DFT results

According to DFT (PBEsol), the point defect Bi_In (next to 2 In and 10 Sr) in In3Sr7O2 (P2/m) (1 of 6 replaced) has a density of states within about 0.4 eV of the Fermi level of 0.438 states/eV per atom.

At the HSE06 hybrid DFT level, Ga3InZn (P1) shows a density of states within about 0.4 eV of the Fermi level of 0.312 states/eV per atom.

At the r2SCAN+D3(BJ) level, the point defect Te_Pt^{0} (site 3 of 3) in Pt3TaSe6Te2 (P3m1) (supercell size: 36 atoms) shows a density of states within about 0.4 eV of the Fermi level of 0.357 states/eV per atom.

According to HSE06 hybrid DFT, the point defect V_Sn^{0} in SnBa4P (P4/mmm) (supercell size: 24 atoms) has a density of states within about 0.4 eV of the Fermi level of 0.596 states/eV per atom.

At the revTPSS level, the point defect V_Pt^{0} in InPdPtY (P-3m1) (supercell size: 32 atoms) shows a density of states within about 0.4 eV of the Fermi level of 0.541 states/eV per atom.

At the HSE12s level, Rh2IrTa3 (P4/mmm) shows a density of states within about 0.4 eV of the Fermi level of 0.652 states/eV per atom.

According to r2SCAN meta-GGA, the point defect V_Tl^{0} (site 2 of 2) in TlAuSb (Pna21) (supercell size: 24 atoms) has a density of states within about 0.4 eV of the Fermi level of 0.295 states/eV per atom.

According to LDA (VWN), Mg2Au9 (P-1) has a density of states within about 0.4 eV of the Fermi level of 0.279 states/eV per atom.

According to HSE06 hybrid DFT, Ta12MoW5 (P-1) (close pair) has a density of states within about 0.4 eV of the Fermi level of 0.797 states/eV per atom.

At the HSE12s level, the point defect Zr_Ta in ordered Ta0.5Nb0.5MoC (P3m1) (1 of 4 replaced) shows a density of states within about 0.4 eV of the Fermi level of 0.299 states/eV per atom.

At the rVV10 level, the point defect P_Se (site 2 of 4) in ordered TaW0.5Mo0.5Se4 (P-6m2) (1 of 32 replaced) shows a density of states within about 0.4 eV of the Fermi level of 0.463 states/eV per atom.

According to OFR2, TiAl3-type Pd3Ta has a density of states within about 0.4 eV of the Fermi level of 0.397 states/eV per atom.